Computed values

compound & method & remark & result \\
\hline
IrW/a-SiO$_{2}$ gate stack & r2SCAN with HSE06 band edges & a learned potential made the glass; doubtful & hole injection barrier 4.883 eV \\
a-Ti$_{0.6}$Tb$_{0.4}$O$_{1.8}$/4H-SiC & r2SCAN with hybrid band edges & a learned potential made the glass; 4f levels left out & valence band offset (VBO, barrier for holes) 2.172 eV \\
cubic HfW$_{2}$(110) deposited on cubic Bi$_{4}$Si$_{3}$O$_{12}$(110) & r2SCAN+rVV10 with HSE06 band edges & this method failed a lab check: a barrier's change between two metals on one substrate & hole injection barrier 2.92 eV \\
largely disordered Cu3Sr on amorphous HfSiO4 with 7 O/nm² between them & r2SCAN with HSE06 band edges & a learned potential made the glass; doubtful & hole injection barrier 4.916 eV \\